[r2SCAN+rVV10] Zn2AsI (I-42d): computed E_gap = 1.83 eV
[r2SCAN] Ba3AlGe3 (Imm2): average interband ε₂ between 800 and 2500 nm = 13